Simulation summary

According to revTPSS, ordered LaSe<sub>0.75</sub>S<sub>0.25</sub> in Pm-3m has an E<sub>f</sub> of -2.11 eV/atom.